Computed values

M-phase (P21/c) HfO2 (-111) film with 5 layers of metal ions and vacuum on both sides, no adsorbates by r2SCAN+rVV10 (remark: not checked against measurements; the k-mesh can miss a band edge) → ionisation energy I (mean of top and bottom faces) 6.84 eV, electron affinity averaged over both surfaces 2.62 eV, calculated bandgap (counting any surface states) 4.22 eV
unsupported (111) nanosheet comprising 3 cationic layers of orthorhombic Pbcn-Hf0.5Zr0.5O2, hkl relative to a 4.9 Å × 5.7 Å × 5.2 Å cell, alternating Hf and Zr cation planes, unpassivated by HSE06 on r2SCAN+rVV10 geometries (remark: this method missed its lab check; it may have no barrier to the lower form; only metastable; the k-mesh can miss a band edge) → ionization energy from the bulk VBM at the surface with the higher vacuum level 8.52 eV, bulk-referenced ionization potential on the side with the lower vacuum level 8.41 eV
unsupported (110) nanosheet comprising 8 cationic layers of orthorhombic Pca21-ZrO2, bulk P along [001], HCl surface density of 1 per 37 Å² on each of the two faces by r2SCAN+rVV10 (remark: the same calculation in HSE06 missed its lab check; sensitive to the arrangement of H; the k-mesh can miss a band edge) → ionisation energy I from bulk E_v (mean of top and bottom faces) 8.04 eV